Crystal & Space group & Case & Theory & Remark & Result \\
\hline
Sr3Ga3N5 & P-1 & neutral Sr vacancy (site 3 of 3), 44-atom cell & PBEsol & doubtful: the moment doesn't fit the electron count, so bands are partly filled on this k-mesh & net spin magnetic moment per cell 1.335 Bohr magnetons; highest spin moment of any atom 0.250 Bohr magnetons \\
In$_{4}$NP$_{2}$As & P1, No. 1 & Fe incorporated on the In sublattice (Fe$_{In}$) (site 3 of 4), 1 in 16 & PBEsol & doubtful: the moment doesn't fit the electron count, so bands are partly filled on this k-mesh & net spin magnetic moment per cell 4.667 Bohr magnetons; highest spin moment of any atom 3.246 Bohr magnetons \\
D019 Ni$_{3}$In & - & Cd incorporated on the In sublattice (Cd$_{In}$), 1 in 6 & MVS & doubtful & net spin magnetic moment per cell 6.29 Bohr magnetons \\
Ba$_{2}$BiTaO$_{6}$ & R-3, No. 148 & Zn incorporated on the Bi sublattice (Zn$_{Bi}$), 1 in 4 & PBEsol & doubtful & net spin magnetic moment per cell 0.387 Bohr magnetons; highest spin moment of any atom 0.019 Bohr magnetons \\
NpOS & P4/nmm & neutral Np vacancy, 24-atom cell & HSE06 & - & net spin magnetic moment per cell 17.09 Bohr magnetons; highest spin moment of any atom 2.527 Bohr magnetons \\
Y$_{2}$VO$_{5}$ & C2/c, No. 15 & Cr incorporated on the vanadium sublattice (Cr$_{V}$), 1 in 4 & PBEsol+U & - & net spin magnetic moment per cell 5 Bohr magnetons; highest spin moment of any atom 1.890 Bohr magnetons \\
cubic lanthanum(III) oxide & Ia-3, No. 206 & W incorporated on the La sublattice (W$_{La}$) (site 1 of 2), 1 in 16 & AM05 & - & net spin magnetic moment per cell 3 Bohr magnetons \\
copper(I) chromite & C2/m, No. 12 & neutral Cu-on-Cr antisite (Cu$_{Cr}$), 32-atom cell & PBEsol & - & net spin magnetic moment per cell 3 Bohr magnetons; highest spin moment of any atom 2.625 Bohr magnetons \\